Task: estimate the GGA-PBEsol result for cubic AlMg2NbO6 (space group #225).
Answer: volume per atom 10.8 Å³/atom

Q: What does HSE06 give for Al6AsSb5 (space group Pmm2)?
A: The calculated minimum direct band gap is 1.537 eV.

Q: What does PET-MAD-S 1.6+D3(BJ) (machine-learned potential) give for orthorhombic Al2AsGa2P2Sb (space group #25)?
A: The bulk modulus is 70 GPa.

Q: What does HSE06 give for triclinic P4RuSn4 (space group #1)?
A: The volume per atom is 21.8 Å³/atom.